Simulation summary

We ran HSE06 on hydrogen on the oxygen site in macedonite (PbTiO₃) (at the 1b Wyckoff position with 1 Ti nearest neighbours, average distance 1.76 Å) (remark: a further charge may be stable; this method missed its lab check) and found that its max. stable charge state q is 1 e and its lowest thermodynamically stable charge state is 0.00 e.
We ran HSE06 on interstitial F in wurtzite BeO in P63mc (remark: a lower state may be missing; a further charge may be stable; this method missed its lab check) and found that its max. stable charge state q is 1 e and its lowest thermodynamically stable charge state is -1 e.
When gold on the yttrium site in cubic Y₂O₃ in Ia-3, #206 (Wyckoff 24d, CN = 6 (O), d_avg = 2.28 Å) is calculated with r2SCAN with HSE06 band edges (remark: a further charge may be stable), the max. stable charge state q is 2 e and the lowest thermodynamically stable charge state is -2 e.
When silicon on the oxygen site in ferroelectric LiTaO₃ is calculated with DD-RSH-CAM (remark: a further charge may be stable), the max. stable charge state q is 6 e and the lowest thermodynamically stable charge state is -2 e.
We ran DD-RSH-CAM on interstitial F in MgAl2O4 spinel in Fd-3m (remark: a lower state may be missing; the guest may have taken a host atom's site; a further charge may be stable; this method missed its lab check) and found that its max. stable charge state q is 1 e.
We ran r2SCAN with HSE06 band edges on silicon on the copper site in cuprite (Cu₂O) (remark: a further charge may be stable) and found that its max. stable charge state q is 1 e and its lowest thermodynamically stable charge state is 0.00 e.
When an interstitial silver atom in baddeleyite (ZrO₂) is calculated with DD-RSH-CAM (remark: a further charge may be stable; a lower state may be missing; this method missed its lab check), the max. stable charge state q is 3 e and the lowest thermodynamically stable charge state is -1 e.
We ran DD-RSH-CAM on zinc on the molybdenum site in 3R-MoS₂ in R3m, #160 and found that its max. stable charge state q is 0.00 e.
When an adatom of Ni on free-standing monolayer 1T-HfS2 is calculated with dielectric-dependent range-separated hybrid r2SCAN, the upper limit of the stable charge-state range is 2 e and the minimum stable charge state is -1 e.
When interstitial Co in wurtzite AlN in P63mc is calculated with DD-RSH-CAM (remark: a lower state may be missing; a further charge may be stable; this method missed its lab check), the max. stable charge state q is 2 e.
We ran HSE06 on interstitial Pd in 3C-SiC in F-43m (remark: a lower state may be missing; a further charge may be stable; this method missed its lab check) and found that its max. stable charge state q is 2 e and its lowest thermodynamically stable charge state is 0.00 e.
When carbon on the oxygen site in bixbyite In₂O₃ is calculated with HSE06 (remark: a further charge may be stable), the max. stable charge state q is 4 e and the lowest thermodynamically stable charge state is 0.00 e.